compound, case, method, remark, "calculated E_gap (thin slab, incl. surface states, before reaction) [eV]", vacuum-aligned HOMO level of the starting slab [eV], pre-reaction lowest unoccupied energy level of the slab with respect to vacuum [eV], calculated thin-slab E_gap incl. surface states after reaction and desorption of any volatile product [eV], highest occupied energy level of the slab relative to vacuum after the reaction step and removal of any gaseous product [eV], "lowest unoccupied eigenvalue of the reacted slab, referenced to the vacuum level, with no gas-phase products present [eV]"
Si0.5Ge0.5(100)-(2×1):H (one H per dimer atom), "etch step (*Ge)(*GeH)(*Si)SiF + HF(g) + H2O(g) → (*GeH)(*Si)SiF2 + *GeH + H2O(g) (HF breaking the Si-Ge back bond, with H2O as the proton's relay), 1.22 nm² surface cell, reaction at Si breaking its 2.39 Å bond, initial-state bond distances 1.61 Å (F), 2.36 Å (Si), 2.39 Å (Ge) and 2.46 Å (Ge)", HSE06-D3(BJ)//r²SCAN+rVV10, "its k-points omit Γ, so the gap may be too wide; one random arrangement of the alloy", 2.02, -5.46, -3.44, 2.16, -5.62, -3.45